Simulation summary

r²SCAN run on Pt-In compound Pt3In2 [No. 62], neutral V_Pt, Pt-rich growth conditions finished: formation energy = 0.35 eV